DFT results

We ran DFT (PBEsol) on the (001) surface of Ni3In2Bi2 (C2/m) (5.1 Å film) and found that its work function is 4.20 eV.